Q: What does Stillinger-Weber (force field) give for Cd4SSeTe2 (Pm) (+0.5% uniaxial strain along [010])?
A: The E_strain is 0.147 meV atom⁻¹ and the tension-positive uniaxial stress is 0.329 GPa.

Q: What does GGA-PBE give for the magnesium zinc oxide MgZnO2 (Pmn21) (-1% uniaxial strain along [010])?
A: The E_strain is 0.501 meV atom⁻¹ and the tension-positive uniaxial stress is -1.203 GPa.

Q: What does PET-OMat-S (machine-learned potential) give for the titanium vanadium oxide TiVO4 (Cmmm) (+1% biaxial strain in the (010) plane, other dimensions held)?
A: The E_strain is 3.690 meV atom⁻¹ and the avg. in-plane stress (+ = tension) is 5.415 GPa.

Task: estimate the PET-OMat-S (machine-learned potential) result for the hafnium zirconium nitride HfZrN (Cmmm) (-2% uniaxial strain along [010]).
Answer: E_strain 4.840 meV atom⁻¹ and tension-positive uniaxial stress -4.980 GPa

Q: What does EAM (force field) give for the Ta-W-Co compound TaWCo6 (P-6m2) (+2.4% uniaxial strain along [11-20])?
A: The E_strain is -5.212 meV atom⁻¹ and the tension-positive uniaxial stress is -2.186 GPa.

Q: What does GGA-PBE give for a nanosheet of Sn2TeSSe2 (-0.75% biaxial strain in its plane)?
A: The E_strain is 1.149 meV atom⁻¹ and the average in-plane stress σ_2D (+ tensile, − compressive) is -0.447 N/m.

Q: What does PET-OMat-S (machine-learned potential) give for the tungsten phosphide WP2 (C2/m) (+6.75% shear strain between [010] and [001])?
A: The E_strain is 16.88 meV atom⁻¹ and the τ is 5.376 GPa.

Task: estimate the PET-OMat-S (machine-learned potential) result for SnSi3S8 (C2) (+1.8% shear strain between [010] and [001]).
Answer: E_strain 0.555 meV atom⁻¹ and τ 0.405 GPa

Task: estimate the MACE-MPA-0 (machine-learned potential) result for the ruthenium cobalt silicide RuCo2Si6 (P-3m1) (+3% uniaxial strain along [0001], other dimensions held).
Answer: E_strain 9.005 meV atom⁻¹ and tension-positive uniaxial stress 6.901 GPa

Task: estimate the PET-OMat-S (machine-learned potential) result for the barium lanthanum iron oxide Ba2LaFe3O9 (P-3m1) (-2% uniaxial strain along [11-20]).
Answer: E_strain 3.394 meV atom⁻¹ and tension-positive uniaxial stress -4.362 GPa

Q: What does PET-OMat-S (machine-learned potential) give for La2AuCoSb4 (P-4m2) (-0.75% biaxial strain in the (001) plane)?
A: The E_strain is 0.721 meV atom⁻¹ and the avg. in-plane stress (+ = tension) is -0.604 GPa.

Task: estimate the PET-OMAD-S (machine-learned potential) result for the magnesium zinc oxide MgZn4O5 (Cm) (+1% biaxial strain in the (100) plane).
Answer: E_strain 1.422 meV atom⁻¹ and avg. in-plane stress (+ = tension) 1.883 GPa

Task: estimate the revPBE+D3 result for alpha-CsCl (Pm-3m) (-0.5% biaxial strain in the (111) plane).
Answer: E_strain 0.209 meV atom⁻¹ and avg. in-plane stress (+ = tension) -0.179 GPa

Q: What does GGA-PBE give for In3GaAl2N6 (P3m1) (-0.8% uniaxial strain along [11-20])?
A: The E_strain is 0.547 meV atom⁻¹ and the tension-positive uniaxial stress is -1.563 GPa.

Task: estimate the LDA result for a nanosheet of SnGeSeTe (-1.6% uniaxial strain along a shortest lattice vector).
Answer: E_strain 1.070 meV atom⁻¹ and uniaxial stress as force per unit width (positive for tension) -0.929 N/m

Q: What does GGA-PBE give for Al2PAs (R3m) (+1.5% uniaxial strain along [11-20])?
A: The E_strain is 1.700 meV atom⁻¹ and the tension-positive uniaxial stress is 1.659 GPa.

Q: What does r²SCAN give for the sodium lithium niobium oxide Na3LiNb4O12 (C2) (+0.75% biaxial strain in the (001) plane)?
A: The E_strain is 1.233 meV atom⁻¹ and the avg. in-plane stress (+ = tension) is 1.924 GPa.

Q: What does SevenNet-l3i5+D3(BJ) (machine-learned potential) give for the lithium silver oxide LiAg3O2 (Ibam) (+2% biaxial strain in the (001) plane, other dimensions held)?
A: The E_strain is 5.638 meV atom⁻¹ and the avg. in-plane stress (+ = tension) is 3.075 GPa.

Task: estimate the BKS (force field) result for high quartz (SiO2) (-1.5% biaxial strain in the (11-20) plane).
Answer: E_strain 4.440 meV atom⁻¹ and avg. in-plane stress (+ = tension) -3.404 GPa

Q: What does CHGNet 0.3.0 (machine-learned potential) give for a nanosheet of In6Se5S (+2% uniaxial strain along a shortest lattice vector, other dimensions held)?
A: The E_strain is 0.329 meV atom⁻¹ and the uniaxial stress as force per unit width (positive for tension) is 0.320 N/m.

Task: estimate the GGA-PBE result for HgAg5SbO6 (P-31c) (-2.4% biaxial strain in the (11-20) plane).
Answer: E_strain 7.157 meV atom⁻¹ and avg. in-plane stress (+ = tension) -3.027 GPa

Task: estimate the LDA result for the Pd-Cu compound Pd2Cu3 (P4/mmm) (+2.25% shear strain between [110] and [001]).
Answer: E_strain 2.280 meV atom⁻¹ and τ 2.594 GPa

Task: estimate the GGA-PBE result for Sn3GeSi2N8 (Pm) (+1.5% uniaxial strain along [010]).
Answer: E_strain 2.652 meV atom⁻¹ and tension-positive uniaxial stress 4.193 GPa

Q: What does GGA-PBE give for Ba2HgZnO4 (P4/mmm) (-2% biaxial strain in the (001) plane)?
A: The E_strain is 7.044 meV atom⁻¹ and the avg. in-plane stress (+ = tension) is -2.902 GPa.